Calculated properties

low-density amorphous InGaZnO4 (5.24 g/cm³), O atom (bonded to 2 In, 1 Ga and 1 Zn at 1.91 to 2.35 Å), melt-quench model no. 2, without defects
functional: HSE06 on r²SCAN geometries
remark: such values missed their lab check; a learned potential made the glass
quadrupole coupling C_Q of ¹⁷O: 3.82 MHz